Calculated properties

Q: What does r2SCAN+rVV10 give for the reaction In-O + NH3 → In-NH2 + H-O of one molecule with one In-O bond in non-crystalline In₂O₃ (saddle point, typical In–O bond of 2.24 Å (attacked In: 6 O, leaving O: 4 In at 99°, 100°, 103° to the bond)) (remark: a learned potential made the glass; other bonds change too; the attacked bond doesn't fully break)?
A: The d(In–O) between the attacked and leaving atoms is 2.59 angstrom, the In–N distance (attacked atom to the molecule's N) is 2.59 angstrom, the d(N_molecule–H_transferred) is 1.45 angstrom and the internuclear distance r from the migrating H to the leaving-group O is 1.05 angstrom.